Compound; System; Method; Remark; Result
(0001) face of AlN with three quarters of its outermost aluminum atoms bound to NH2 and the remainder to NH3; "C atom (bonded to 2 H, C and Al; one of 3 alike) of intact adsorbed AlEt3, areal coverage of 1.00 per square nanometer"; PBEsol ΔSCF on r2SCAN+rVV10 geometries; "its lab check passed, but had no case like this; the slab has an unscreened polarization field; the slab's own field lowers the top's lines by roughly 0.55 eV against the substrate's"; BE(C 1s) relative to E_vac of the surface prior to adsorption (single-line experimental calibration) 287.19 eV
α-cristobalite SiO2(101) with 4.9 F per nm²; "C atom (bonded to 3 H and C; C-C 1.53 Å; one of 3 alike) of intact adsorbed Hf(NEtMe)4, coverage 0.61 per nm²"; HSE06 ΔSCF on r2SCAN+rVV10 geometries; its lab check passed, but had no case like this; BE(C 1s) relative to E_vac of the surface prior to adsorption (single-line experimental calibration) 290.64 eV
pristine monoclinic HfO2(-111); "C atom (in C4H10Ga; bonded to 3 H and C; 2.2 Å above the adsorbate-free surface's top heavy atom) of the adsorbed product of the step GaEt3 → GaEt2* + Et*, areal coverage of 0.76 per square nanometer"; r2SCAN ΔSCF on r2SCAN+rVV10 geometries; "its lab check passed, but had no case like this; the product may have lower forms"; BE(C 1s) relative to E_vac of the surface prior to adsorption (single-line experimental calibration) 289.68 eV
(2×2)-O_hcp/Ru(0001) at θ_O = 0.25; "C atom (bonded to 3 H and N; one of 4 alike) of intact adsorbed Mo(NtBu)2(NMe2)2, areal coverage of 0.57 per square nanometer"; r2SCAN ΔSCF on r2SCAN+rVV10 geometries; its lab check passed, but had no case like this; C 1s BE (vs. EF, one-point calibration to experiment) 284.73 eV
pristine wurtzite ZnO(10-10); "C atom (in C9H21O3Ti; bonded to 3 H and C; C-C 1.51 Å; one of 4 alike) of the adsorbed product of the step Ti(OiPr)4 → Ti(OiPr)3* + OiPr*, areal coverage of 0.75 per square nanometer"; PBEsol ΔSCF on r2SCAN+rVV10 geometries; "its lab check passed, but had no case like this; the product may have lower forms"; BE(C 1s) relative to E_vac of the surface prior to adsorption (single-line experimental calibration) 289.91 eV
clean MgO(100) surface; C atom (bonded to O and 2 C) of intact adsorbed hexafluoroacetylacetone (enol), areal coverage of 0.71 per square nanometer; PBEsol ΔSCF on r2SCAN+rVV10 geometries; "its lab check passed, but had no case like this; at best metastable, as a reacted form is lower; a bond of the surface opens; less sure, as electrons probably drifted into a level that the hole pulls down"; BE(C 1s) relative to E_vac of the surface prior to adsorption (single-line experimental calibration) 291.23 eV
hydroxylated α-Al2O3(0001), with 15.3 bridging OH per nm²; "C atom (in C6H14O3V; bonded to H, O and 2 C; one of 2 alike) of the adsorbed product of the step O-H* + VO(OiPr)3 → O-VO(OiPr)2* + iPrOH, coverage 0.73 per nm²"; r2SCAN ΔSCF on r2SCAN+rVV10 geometries; "its lab check passed, but had no case like this; the product may have lower forms"; BE(C 1s) relative to E_vac of the surface prior to adsorption (single-line experimental calibration) 291.21 eV
distorted cubic TaN(100) without adsorbates; "C atom (bonded to O and W, and to 2 Ta of the surface; one of 2 alike) of intact adsorbed W(CO)6, areal coverage of 0.65 per square nanometer"; PBEsol ΔSCF on r2SCAN+rVV10 geometries; "its lab check passed, but had no case like this; the thin slab distorts; the surface is metastable, as it has a lower form; a lower magnetic state wasn't used; the slab is probably too thin, so it may be 0.4 eV off"; C 1s BE (vs. EF, one-point calibration to experiment) 284.68 eV
OH/H-terminated Si0.5Ge0.5(100) (OH on Si and H on Ge of each dimer, alternating sides along the row); "C atom (in C5H13AlO; bonded to 3 H and Al; one of 2 alike) of reacted AlMe2(OiPr) (turned into C5H14AlO2 (with OH from the slab, on Si)), areal coverage of 0.82 per square nanometer"; PBEsol ΔSCF on r2SCAN+rVV10 geometries; "its lab check passed, but had no case like this; one random arrangement of the alloy; other products may be lower"; BE(C 1s) relative to E_vac of the surface prior to adsorption (single-line experimental calibration) 287.91 eV
bare Co(0001); "C atom (bonded to 2 H and 2 C; one of 2 alike) of intact adsorbed tricarbonyl(1,3-cyclohexadiene)ruthenium, coverage 1.19 per nm²"; RPBE ΔSCF on r2SCAN+rVV10 geometries; "its lab check passed, but had no case like this; the hole is probably overscreened in this small cell; a charge-transfer final state, so the main line may lie higher"; C 1s BE (vs. EF, one-point calibration to experiment) 284.83 eV
pristine Ir(111); C atom (bonded to N and 3 C) of intact adsorbed tBuNH2, areal coverage of 0.98 per square nanometer; r2SCAN ΔSCF on r2SCAN+rVV10 geometries; its lab check passed, but had no case like this; C 1s BE (vs. EF, one-point calibration to experiment) 286.10 eV
hydroxylated anatase TiO2(001) at a terminal OH coverage of 4.7 nm⁻²; "C atom (bonded to 3 H and N; 5.4 Å above the adsorbate-free surface's top heavy atom; one of 4 alike) of intact adsorbed HfCp(NMe2)3, areal coverage of 0.78 per square nanometer"; HSE06 ΔSCF on r2SCAN+rVV10 geometries; "its lab check passed, but had no case like this; the real surface's full reconstruction is left out; at best metastable, as a reacted form is lower"; BE(C 1s) relative to E_vac of the surface prior to adsorption (single-line experimental calibration) 291.28 eV